[r2SCAN+rVV10 on rescaled r2SCAN geometries] cubic HfN (Fm-3m, #225), interstitial P atom, P kicks out one N and occupies its site, PH3 and H2 partial pressures of 1 bar each, neglecting compound formation (remark: not checked against measurements; the small cell strains the interstitial, raising its energy): common logarithm of the equilibrium P-to-host atom ratio in solid solution at 100 °C = -81.3, common logarithm of the equilibrium P-to-host atom ratio in solid solution at 400 °C = -44.7, common logarithm of the equilibrium P-to-host atom ratio in solid solution at 800 °C = -27.6
[DD-r2SCAN] quartz (SiO2) (P3221, #154), Zr-for-Si substitution neighboring a Ga-for-Si substitution, total magnetic moment 2 μB for q = +1 and 1 μB for q = 0, metastable configuration at q = 0 (remark: it has rearranged away from the named sites; the same atoms are lower as another defect; one vibration describes it poorly; such values missed their lab check): HR factor, q = +1, starting at the q = 0 geometry = 54, effective phonon energy at charge +1, +1/0 configuration coordinate = 32 meV, HR factor, q = 0, starting at the q = +1 geometry = 75, effective phonon energy at charge 0, +1/0 configuration coordinate = 33 meV
[hybrid DFT (HSE06)] rutile SnO2 (P42/mnm, #136), interstitial H atom neighboring an In-for-Sn substitution, charge +1, spin 1/2, about C1 symmetry, nucleus: H with 1 O at 0.98 Å, part of the defect, 3.47 Å from the atom with the most spin: ¹H HFC A_xx (principal value of smallest magnitude) = -1.53 MHz, median-magnitude eigenvalue of A(¹H) = -1.70 MHz, ¹H A-tensor principal component of greatest magnitude = 3.32 MHz
[DFT (r2SCAN)] amorphous In-Ga-Zn-O (In:Ga:Zn = 5:1:3), O atom (bonded to 2 In and 2 Zn; 3.36 Å from the defect) at an O vacancy with one H 3.7 Å away (charge +1; as H on metal; the missing O was bonded to 3 In and 1 Zn; the metals nearest to the vacant site are Zn at 1.6 Å, In at 2.1 Å, In at 2.6 Å, Zn at 3.0 Å and In at 3.0 Å) (remark: such values missed their lab check; a learned potential made the glass): ¹⁷O quadrupolar coupling constant C_Q = 1.36 MHz, electric field gradient asymmetry parameter = 0.44
[HISS] C replacing O, plus added H, near the interface of an amorphous Al2O3 layer on amorphous InGa3Zn2O8, 1.0 Å into the a-InGa3Zn2O8 from interface 1 (remark: one site in one model; not checked against measurements): binding energy of H relative to a free H atom (positive if bound), charge state -1 before and after binding = 4.26 eV
[rev-vdW-DF2] Zn(C2H5)(ads) on Pt(111) (remark: this method missed its lab check): E_form (ref. Zn(s), CH4(g), H2(g)) = 0.16 eV
[LAK on r2SCAN geometries] amorphous In-Ga-Zn-O (In:Ga:Zn = 2:3:1), Ga atom (bonded to 5 O; 3.83 Å from the defect) at an O vacancy holding one H (charge +1; as H on metal; the missing O was bonded to 2 In and 2 Ga; nearest metals In at 2.1 Å, Ga at 2.2 Å, Ga at 2.4 Å, In at 2.5 Å and Zn at 2.9 Å) (remark: such values missed their lab check; a learned potential made the glass): C_Q (e²qQ/h) of ⁷¹Ga = 20.3 MHz
[hybrid DFT (HSE06)] rhombohedral perovskite LaAlO3, Nb-for-La substitution (remark: less sure for a partly filled d or f shell; r2SCAN misplaces the host's 4f levels; the host's gap may be too narrow): charge-state transition level (+/2+) referenced to the VBM = 2.77 eV, charge-state transition level (+/2+) under the CBM = 2.71 eV, charge-state transition level (0/+) referenced to the VBM = 3.37 eV, charge-state transition level (0/+) under the CBM = 2.11 eV, charge-state transition level (-/0) referenced to the VBM = 4.95 eV, charge-state transition level (-/0) under the CBM = 0.53 eV
[DFT (r2SCAN)] O vacancy with added N near the amorphous Al2O3/amorphous In3GaZn2O8 interface, 0.4 Å into the a-Al2O3 from interface 2 (remark: one site in one model; a metastable level in HSE06; the defect moves or rebonds away from this site; includes a wider rearrangement of the stack; the same calculation in HSE06 missed its lab check): E_t − E_v (+4/+3), a-In3GaZn2O8 = 1.01 eV, E_t − E_v (+3/+2), a-In3GaZn2O8 = 0.31 eV
[LC-ωPBE-D3(BJ)/SMD//B3LYP-D4] Si nitride Si-N scission by NH3 (Si(OH)3-NH2 cluster, aqueous phase), 3 extra explicit H2O, [etchant] = 1 M, associative pathway (remark: this method missed its lab check): G_rel of the reactant complex (RC) at 25 °C, with the infinitely separated reactants set to zero = 16.3 kJ mol⁻¹, G_rel of the 1st TS (forming Si–N bond, 25 °C, zero at separated reactants) = 52.4 kJ mol⁻¹, free energy of the adduct intermediate relative to the isolated reactants at 25 °C = 28.6 kJ mol⁻¹, Gibbs free energy change ΔG on going from the separated reactants to the second TS (Si–N scission) at 25 °C = 53.6 kJ mol⁻¹, ΔG_PC relative to isolated reactants (T = 25 °C) = 1.1 kJ mol⁻¹
[r2SCAN on r2SCAN+rVV10 geometries] pristine GaAs(110), reacted H2O2 (split into H2O (on Ga) and O (on As and Ga)), areal coverage of 0.74 per square nanometer (remark: other products may be lower): change in the vacuum energy level from the adsorbate-free to the adsorbate-covered surface = -0.31 eV
[LAK on r2SCAN geometries] a-InGaO (In:Ga = 2:1), O atom (bonded to 4 In; 3.20 Å from the defect) at interstitial H (charge +1; as a hydroxyl; nearest metals Ga at 2.6 Å, In at 2.7 Å, In at 2.8 Å, In at 2.8 Å and Ga at 3.1 Å) (remark: such values missed their lab check; a learned potential made the glass; the sign means little, as η is near 1): ¹⁷O quadrupolar coupling constant C_Q = 2.35 MHz